First-principles data

Calculations on Au₃VY₂ (R-3m) with HSE06 yield a formation energy of -0.56 eV atom⁻¹.
In the lab, GaCuO2 (R-3m) shows a = 2.977, c = 17.171 Å (delafossite) and a density of 6.034 g/cm³ (X-ray). Calculations on delafossite GaCuO₂ (R-3m) with HSE06 yield a unit cell dimension a of 2.980 angstrom, a c-axis lattice parameter of 17.14 angstrom, a mass density of 6.247 g/cm³, a mean distance to the closest neighbouring atom of 1.888 angstrom, a shortest Ga nearest-neighbour distance of 1.991 angstrom and a first-shell Ga bond distance (max.) of 1.991 angstrom.